Sr2RuAlO6 (Fm-3m) by HSE06 (remark: not the ground state) → maximum local spin moment 1.782 Bohr magnetons
LiCu2VSeS3 (Cm) by PBEsol (remark: doubtful) → electron effective mass 2.68 m_0
Pt2AuAl (P4/mmm) by r2SCAN+rVV10 → theoretical VBM–CBM gap 0.00 eV
Cd2ZnSeTe2 (I-4m2), strained +1.2% in shear between [001] and [100] by HSE06 → theoretical direct band gap 1.470 eV, elastic strain energy 0.342 meV per atom, stress in shear 0.294 GPa
BaCaCdSe3 (Cmcm) by r2SCAN → enthalpy of formation -1.79 eV atom⁻¹
eta-AuSn4 (Ccce), -3% uniaxial strain along [100] by r2SCAN → frequency of the lowest Γ-point optical mode (negative values denote imaginary frequencies) 36.27 cm^-1
Ge3Si2 (Imm2) by HISS → theoretical direct band gap 1.139 eV
CuIn3P2Se2 (P-4m2) by PET-OMAD-S (machine-learned potential) → elastic tensor component C44 34.75 GPa, Hill-averaged Poisson ratio 0.320, longitudinal sound velocity vl (polycrystalline) 4.268 km/s, vt (polycrystal) 2.198 km/s, elastic-constant Debye temperature TD 251.5 K